Simulation summary

| compound | space group | system | functional | result |
|---|---|---|---|---|
| Co8NbTa2Ti | Cm | Zr incorporated on the Ta sublattice (ZrTa) (next to 12 Co, 3 Ta and 1 Ti), 1 in every 6 substituted | DFT-r2SCAN | density of states within about 0.4 eV of the Fermi level 1.082 states/eV per atom; spin polarisation near the Fermi level 1.68 %; largest spin moment on one atom 1.548 μB |
| L12 titanium trialuminide | - | Hf incorporated on the Ti sublattice (HfTi), 1 in every 8 substituted | DFT (LDA) | density of states within about 0.4 eV of the Fermi level 0.547 states/eV per atom |